MoVSe4 (space group P-6m2), neutral Mo vacancy, 24-atom cell | rVV10 | average outward breathing displacement of the defect's nearest neighbours -0.027 angstrom | maximum host-atom displacement Δr_max 0.030 angstrom
PdCu5Zn6 (space group Cmmm, #65) | PET-MAD-S 1.6 (machine-learned potential) | atomic volume 12.8 A^3/atom
beta-TiCu4(001) surface, 12.8 Å film | BEEF-vdW | E_vac − E_F 4.93 eV
CsNpCuS3 (space group Cmcm, #63) | HISS | highest spin magnetic moment among all atomic sites 2.898 Bohr magnetons
MnMoP2(11-20) surface (space group P6_3/mmc, #194), 4.8 Å film | r2SCAN | net magnetization 0.84 μB per atom
PtSnNb2S8 (space group Pm, #6), atomically thin sheet, 2 layers | HSEsol | density of electronic states g(E) within roughly 0.2 eV on either side of the Fermi level 0.251 states/eV per atom
Rb2As2SSe3 (space group P1, #1) | r²SCAN+rVV10 | calculated maximum gap around the Fermi energy 1.753 eV | calculated energy gap between occupied and unoccupied states 1.753 eV
MnAu4Ag (space group P4/mmm), (110) surface, 9.5 Å film | HSEsol (remark: not the ground state) | E_vac − E_F 4.81 eV
WSO2 (space group P4/mmm, #123) | HSE06 | calculated band-gap energy 0.00 eV
SnGeSb4Te8 (space group Pm, #6), atomically thin sheet, 1 layer | LDA (remark: doubtful) | conduction band minimum below the vacuum level 5.25 eV
Sc2SiS, slab cut parallel to the (11-20) plane, about 7 Å thick ({110} on the underlying cubic axes), with In for the outermost Sc | PBEsol (remark: doubtful) | density of electronic states g(E) within roughly 0.2 eV on either side of the Fermi level 0.245 states/eV per atom
HfZrPtTe6 (space group P3m1, #156), neutral V_{Te} (site 5 of 6), 36-atom cell | LDA | density of electronic states g(E) within roughly 0.4 eV on either side of the Fermi level 0.354 states/eV per atom